First-principles data

With DFT-r2SCAN, we obtain for LaMg3Ru (P21/m) a La 5d electron count per atom (filled states) of 2.7, a La 5d-band center vs. EF (occupied states) of -2.07 eV, a La 4f electron count per atom (filled states) of 0.3, a La 4f-band center vs. EF (occupied states) of -1.61 eV, a Ru 4d electron count per atom (filled states) of 7.7 and a Ru 4d-band center vs. EF (occupied states) of -1.93 eV.

Calculations on monoclinic In2Au5Ge2 (C2/m, monoclinic) with DFT-r2SCAN yield a Ge 4s electron count per atom (filled states) of 1.7, a Ge 4s-band center vs. EF (occupied states) of -8.51 eV, a Ge 4p electron count per atom (filled states) of 2.7 and a Ge 4p-band center vs. EF (occupied states) of -3.73 eV.

Calculations on SeF (P1) with r²SCAN+rVV10 yield a Se 4p electron count per atom (filled states) of 3.2, a selenium 4p band centre (filled states only, valence band top at zero) of -3.30 eV, a F 2p electron count per atom (filled states) of 5.4 and a fluorine 2p band centre (filled states only, valence band top at zero) of -4.06 eV.

With DFT-r2SCAN, we obtain for tetragonal RbGeF5 (P4/mmm, tetragonal) a Rb 4p electron count per atom (filled states) of 6.0, a rubidium 4p band centre (filled states only, valence band top at zero) of -6.41 eV, a Ge 4s electron count per atom (filled states) of 0.5, a germanium 4s band centre (filled states only, valence band top at zero) of -6.91 eV, a Ge 4p electron count per atom (filled states) of 0.7 and a germanium 4p band centre (filled states only, valence band top at zero) of -3.98 eV.

Calculations on monoclinic C16H14ClNO (P2_1, monoclinic) with r²SCAN+rVV10 yield a C 2p electron count per atom (filled states) of 2.8, a carbon 2p band centre (filled states only, valence band top at zero) of -4.62 eV, a H 1s electron count per atom (filled states) of 0.7, a hydrogen 1s band centre (filled states only, valence band top at zero) of -5.43 eV, an O 2p electron count per atom (filled states) of 4.3 and an oxygen 2p band centre (filled states only, valence band top at zero) of -3.77 eV.

Calculations on hexagonal Pt2CaSr (P-6m2, hexagonal) with DFT-r2SCAN yield a Pt 5d electron count per atom (filled states) of 9.4 and a Pt 5d-band center vs. EF (occupied states) of -2.80 eV.

Calculations on monoclinic UBeCsS4 (P2_1/m, monoclinic) with r²SCAN+rVV10 yield a Cs 5p electron count per atom (filled states) of 6.0, a cesium 5p band centre (filled states only, valence band top at zero) of -7.96 eV, a U 6d electron count per atom (filled states) of 2.5, a U 5f electron count per atom (filled states) of 2.8, a uranium 5f band centre (filled states only, valence band top at zero) of -1.17 eV and a S 3p electron count per atom (filled states) of 4.5.

With DFT-r2SCAN, we obtain for BaLa2Ti3O10 (Cmcm) a Ti 3d electron count per atom (filled states) of 2.0, a titanium 3d band centre (filled states only, valence band top at zero) of -2.82 eV, an O 2p electron count per atom (filled states) of 4.9 and an oxygen 2p band centre (filled states only, valence band top at zero) of -1.92 eV.

With DFT-r2SCAN, we obtain for CeTa4O12 (I4/mmm) an O 2p electron count per atom (filled states) of 4.8 and an oxygen 2p band centre (filled states only, valence band top at zero) of -2.41 eV.

With DFT-r2SCAN, we obtain for hexagonal LuHPo (P-6m2, hexagonal) a Lu 5d electron count per atom (filled states) of 2.2, a lutetium 5d band centre (filled states only, valence band top at zero) of -3.02 eV, a Lu 4f electron count per atom (filled states) of 14, a lutetium 4f band centre (filled states only, valence band top at zero) of -5.25 eV, a H 1s electron count per atom (filled states) of 1.2 and a hydrogen 1s band centre (filled states only, valence band top at zero) of -4.06 eV.

With r²SCAN+rVV10, we obtain for monoclinic AuTeBr (P2_1/c, monoclinic) a Br 4p electron count per atom (filled states) of 5.5 and a bromine 4p band centre (filled states only, valence band top at zero) of -1.98 eV.

Calculations on LuPd2Si2 (I4/mmm) with DFT-r2SCAN yield a Si 3p electron count per atom (filled states) of 3.0 and a Si 3p-band center vs. EF (occupied states) of -3.90 eV.

Calculations on tetragonal Rh3Fe4 (I4/mmm, tetragonal) with DFT-r2SCAN yield a Fe 3d electron count per atom (filled states) of 6.6, a Fe 3d-band center vs. EF (occupied states) of -3.21 eV, a Rh 4d electron count per atom (filled states) of 8.3 and a Rh 4d-band center vs. EF (occupied states) of -2.91 eV.

With DFT-r2SCAN, we obtain for orthorhombic BeYb2Si3 (Fmmm, orthorhombic) an Yb 5d electron count per atom (filled states) of 2.0, an Yb 5d-band center vs. EF (occupied states) of -3.60 eV, an Yb 4f electron count per atom (filled states) of 13.7, an Yb 4f-band center vs. EF (occupied states) of -0.35 eV, a Si 3p electron count per atom (filled states) of 2.8 and a Si 3p-band center vs. EF (occupied states) of -3.57 eV.

Calculations on Ba2CdIrO6 (Fm-3m) with DFT-r2SCAN yield an O 2p electron count per atom (filled states) of 5.1 and an oxygen 2p band centre (filled states only, valence band top at zero) of -2.67 eV.

Calculations on orthorhombic AlSc3O (Cmmm, orthorhombic) with DFT-r2SCAN yield a Sc 3d electron count per atom (filled states) of 1.8, a Sc 3d-band center vs. EF (occupied states) of -1.95 eV, an Al 3p electron count per atom (filled states) of 2.7, an Al 3p-band center vs. EF (occupied states) of -2.17 eV, an O 2p electron count per atom (filled states) of 4.9 and an O 2p-band center vs. EF (occupied states) of -7.00 eV.

With DFT-r2SCAN, we obtain for orthorhombic MnZn3S4 (Pmn2_1, orthorhombic) a Zn 3d electron count per atom (filled states) of 10, a zinc 3d band centre (filled states only, valence band top at zero) of -6.33 eV, a Mn 3d electron count per atom (filled states) of 5.3, a manganese 3d band centre (filled states only, valence band top at zero) of -2.34 eV, a S 3p electron count per atom (filled states) of 5.2 and a sulfur 3p band centre (filled states only, valence band top at zero) of -2.69 eV.

Calculations on monoclinic Ni7Si3 (C2/m, monoclinic) with DFT-r2SCAN yield a Ni 3d electron count per atom (filled states) of 8.9, a Ni 3d-band center vs. EF (occupied states) of -2.41 eV, a Si 3p electron count per atom (filled states) of 3.1 and a Si 3p-band center vs. EF (occupied states) of -5.20 eV.

With DFT-r2SCAN, we obtain for tetragonal Co5Ta4As5 (I-4, tetragonal) an As 4p electron count per atom (filled states) of 3.7 and an arsenic 4p band centre (filled states only, valence band top at zero) of -3.91 eV.

Calculations on monoclinic SnRb3Sb3 (Cm, monoclinic) with r²SCAN+rVV10 yield a Rb 4p electron count per atom (filled states) of 6.0, a Rb 4p-band center vs. EF (occupied states) of -12.66 eV, a Sn 5s electron count per atom (filled states) of 1.6, a Sn 5s-band center vs. EF (occupied states) of -7.09 eV, a Sn 5p electron count per atom (filled states) of 2.7 and a Sn 5p-band center vs. EF (occupied states) of -2.71 eV.

With DFT-r2SCAN, we obtain for Ta3Mn2 (P4/mmm) a Ta 5d electron count per atom (filled states) of 4.0, a Ta 5d-band center vs. EF (occupied states) of -2.61 eV, a Mn 3d electron count per atom (filled states) of 6.0 and a Mn 3d-band center vs. EF (occupied states) of -1.92 eV.

With r²SCAN+U, we obtain for β-Cu2P2O7 (C2/m) a Cu 3d electron count per atom (filled states) of 9.2, a copper 3d band centre (filled states only, valence band top at zero) of -3.05 eV, a P 3p electron count per atom (filled states) of 1.1, a phosphorus 3p band centre (filled states only, valence band top at zero) of -5.77 eV, an O 2p electron count per atom (filled states) of 5.1 and an oxygen 2p band centre (filled states only, valence band top at zero) of -3.27 eV.

With DFT-r2SCAN, we obtain for monoclinic AgAsO4 (C2/c, monoclinic) an O 2p electron count per atom (filled states) of 4.9 and an oxygen 2p band centre (filled states only, valence band top at zero) of -2.45 eV.

With DFT-r2SCAN, we obtain for LaMgZn4 (P6/mmm) a La 5d electron count per atom (filled states) of 2.8, a La 5d-band center vs. EF (occupied states) of -1.55 eV, a La 4f electron count per atom (filled states) of 0.1, a La 4f-band center vs. EF (occupied states) of -1.33 eV, a Zn 3d electron count per atom (filled states) of 10 and a Zn 3d-band center vs. EF (occupied states) of -7.32 eV.